CsGeI2Br (Pmmm, #47) (+2% strain applied along the [100] axis) was studied in GLLB-SC, where its calculated lowest direct bandgap equals 2.933 eV.
Within B3LYP, Pb3CdTe4 (Imma, #74) (-0.8% biaxial strain parallel to (100)) is found to have a calculated lowest direct bandgap of 1.613 eV.